## self-diffusion in pure bulk ruthenium
r²SCAN+rVV10 results
remark: the same calculation in r2SCAN missed its lab check
migration barrier of the Ru vacancy: 2.44 eV
migration barrier of the Ru self-interstitial: 0.17 eV